First-principles data

When Zr(CH3C(CH2)CH3)F3 adsorbed on Al-terminated D023-ZrAl3(110) is calculated with rev-vdW-DF2, the shortest bond from adsorbate Zr to surface Al is 2.87 Å, the shortest bond from adsorbate Zr to surface Zr is 3.11 Å, the shortest bond from adsorbate C to surface Al is 2.17 Å, the shortest bond from adsorbate F to surface Al is 1.86 Å, the longest Zr-C bond length within the adsorbate is 2.51 Å and the longest C-C bond length within the adsorbate is 1.52 Å.